Computed values

- aluminum tin oxide (Al2SnO5) (#63), neutral V_Sn, 48-site supercell, all Δμ = 0 relative to the elemental phases: DFT-PBEsol E_form 11.05 eV
- VW3 intermetallic (#225), (110) surface plane, 6.6 Å thick: WC (remark: doubtful: it includes the strain energy of another functional's geometry) specific surface energy 3.57 J/m^2
- BaSr4Ca (P4/mmm): PET-MAD-S 1.6 (machine-learned potential) ΔEf 0.01 eV/atom
- La2Ir3AgSb4 (P-4m2), In substituting for Ir (4-fold site), 1 in 12: DFT-PBEsol (remark: doubtful) substitutional energy 0.03 eV
- Ti2NbPd (P4/mmm), (110) surface, 6.7 Å film: DFT-PBEsol specific surface energy 2.20 J/m^2
- LaYRu4 intermetallic (#216), Mn_Ru, site fraction 1/16: HSE12s (remark: doubtful) net spin magnetic moment per cell 6.279 Bohr magnetons
- nickel boride (Ni2B) (#62), (001) surface plane, 9.3 Å thick: DFT-r2SCAN specific surface energy 2.32 J/m^2
- Nb2S9 (P-1), Te substituting for S (site 5 of 9), 5.56% Te: RS-DDH theoretical widest DOS gap near the Fermi level EF 1.844 eV, theoretical occupied-unoccupied gap 1.844 eV
- scandium zirconium nitride (ScZrN2) (#123), (110) surface plane, 6.8 Å thick: PET-OMat-S (machine-learned potential) specific surface energy 1.24 J/m^2
- barium niobium oxide (Ba3Nb4O12) (#229), neutral V_Ba, 38-atom simulation cell: DFT-r2SCAN average outward displacement of the defect's nearest neighbors 0.040 angstrom, maximum atomic displacement in the host lattice 0.049 angstrom
- zirconium nickel silicide (Zr3Ni4Si2) (#189), (10-10) surface plane, 10.9 Å thick: DFT-HSE06 work function Φ 3.80 eV
- Co2PdNi6 (C2/m), (001) surface, 14.2 Å film: DFT-HSE06 electronic density of states near the Fermi level (within about 0.2 eV) 0.234 states/eV per atom, spin polarization around the Fermi energy -5.96 %, maximum local spin moment 2.213 Bohr magnetons
- ZrNiCuZn intermetallic (#216): DFT-HSE06 electronic density of states near the Fermi level (within about 0.4 eV) 0.574 states/eV per atom
- magnesium iridium phosphide (MgIrP) (#14), (010) surface plane, 10.3 Å thick: DFT-HSE06 electronic density of states near the Fermi level (within about 0.2 eV) 0.208 states/eV per atom
- KAu2PSe4 (#23), Ge_P, site fraction 1/4: SevenNet-0 (machine-learned potential) (remark: doubtful: it relaxed to a cell whose proportions differ from the given one's by over 8%) substitutional energy -0.57 eV
- (100)-oriented SrNi2Si2N surface (#139), 9.5 Å thick: DFT-HSE06 electronic density of states near the Fermi level (within about 0.2 eV) 0.346 states/eV per atom
- Ca2Nb4IrPt3 intermetallic (#38): DFT-PBEsol electronic density of states near the Fermi level (within about 0.4 eV) 0.979 states/eV per atom, polycrystalline shear modulus in the Voigt-Reuss-Hill approximation 16.29 GPa, polycrystalline Young's modulus (Hill) 46.87 GPa, highest phonon frequency at q = 0 for the cell used in the calculation 247.2 cm^-1, Voigt-Reuss-Hill Poisson ratio ν_VRH 0.439, vL (polycrystal) 3.867 km s⁻¹
- cesium telluride (Cs2Te3) (#71), (100) surface plane, 4.4 Å thick: DFT-HSE06 theoretical minimum direct band gap 1.795 eV
- zirconium tantalum nickel germanide (Zr3Ta3NiGe2) (#189): DFT-PBEsol ΔEf -0.36 eV/atom
- VAu3 intermetallic (#129), (001) surface plane, 13.3 Å thick: r²SCAN+SOC electronic density of states near the Fermi level (within about 0.2 eV) 0.700 states/eV per atom
- zinc indium aluminum selenide (Zn3InAlSe6) (#146), neutral V_Zn, 33-atom simulation cell: DFT-PBEsol theoretical widest DOS gap near the Fermi level EF 0.898 eV, theoretical occupied-unoccupied gap 0.898 eV
- CaNiIn4 intermetallic (#63), (110) surface plane, 4.2 Å thick: r²SCAN+rVV10 (remark: doubtful) electronic density of states near the Fermi level (within about 0.2 eV) 0.682 states/eV per atom
- hafnium zinc indium nitride (Hf4ZnInN2) (#187), neutral Hf_In, 32-site supercell, all Δμ = 0 relative to the elemental phases: r²SCAN+SOC E_form 0.88 eV
- ordered In0.25Al0.75P0.75Sb0.25 (#160), neutral V_Al (next to 1 P and 3 Sb), 32-atom simulation cell: MS1 (remark: doubtful: the moment doesn't fit the electron count, so bands are partly filled on this k-mesh) theoretical widest DOS gap near the Fermi level EF 0.222 eV, theoretical occupied-unoccupied gap 0.000 eV